{"compound": "VWSi2C4", "space_group": "P3m1", "system": "1/1 superlattice", "method": "vdW-DF-cx", "mean density of states in a window of roughly ±0.4 eV centred on EF [states/eV per atom]": 0.470}
{"compound": "CoPt2Ni", "space_group": "Pmmm", "method": "DFT (PBEsol)", "mean density of states in a window of roughly ±0.4 eV centred on EF [states/eV per atom]": 1.278, "spin polarization around the Fermi energy [%]": -40.33, "maximum atom-resolved spin moment [Bohr magnetons]": 1.885}
{"compound": "V2CP MAX phase", "space_group": "P63/mmc", "method": "MS2", "mean density of states in a window of roughly ±0.4 eV centred on EF [states/eV per atom]": 0.458}
{"compound": "IrPt", "space_group": "P-6m2", "system": "3/3 superlattice", "method": "DFT (PBEsol)", "mean density of states in a window of roughly ±0.4 eV centred on EF [states/eV per atom]": 1.390}
{"compound": "NbCoPtAl", "space_group": "Pmmm", "method": "r2SCAN meta-GGA", "remark": "doubtful: the average over energy may be far from the value at the Fermi level itself, and can even change the other way", "mean density of states in a window of roughly ±0.4 eV centred on EF [states/eV per atom]": 0.934}
{"compound": "Ga2AlBN2As2", "space_group": "Pc", "system": "2/2 superlattice", "method": "r2SCAN meta-GGA", "mean density of states in a window of roughly ±0.4 eV centred on EF [states/eV per atom]": 0.055}
{"compound": "HfVRe", "space_group": "Imma", "method": "BLYP", "mean density of states in a window of roughly ±0.4 eV centred on EF [states/eV per atom]": 0.660}
{"compound": "MnFeNi", "space_group": "I4mm", "method": "WC", "remark": "not the ground state; doubtful: the run may have ended in a false, metastable or unconverged electronic or spin state", "mean density of states in a window of roughly ±0.4 eV centred on EF [states/eV per atom]": 1.449, "spin polarization around the Fermi energy [%]": 25.67, "maximum atom-resolved spin moment [Bohr magnetons]": 2.202}
{"compound": "HfMoV2O8", "space_group": "C222", "system": "2/2 superlattice", "method": "DFT (PBEsol)", "mean density of states in a window of roughly ±0.4 eV centred on EF [states/eV per atom]": 0.552, "spin polarization around the Fermi energy [%]": 77.44, "maximum atom-resolved spin moment [Bohr magnetons]": 1.547}
{"compound": "Cd2MnNiS4", "space_group": "P3m1", "system": "2/2 superlattice", "method": "AM05", "mean density of states in a window of roughly ±0.4 eV centred on EF [states/eV per atom]": 0.423, "spin polarization around the Fermi energy [%]": -20.94, "maximum atom-resolved spin moment [Bohr magnetons]": 4.264}
{"compound": "AuBiNCl", "space_group": "R3m", "method": "rVV10", "mean density of states in a window of roughly ±0.4 eV centred on EF [states/eV per atom]": 0.613}
{"compound": "VNbO4", "space_group": "I-4m2", "method": "DFT (PBEsol)", "mean density of states in a window of roughly ±0.4 eV centred on EF [states/eV per atom]": 0.525, "spin polarization around the Fermi energy [%]": 86.68, "maximum atom-resolved spin moment [Bohr magnetons]": 1.647}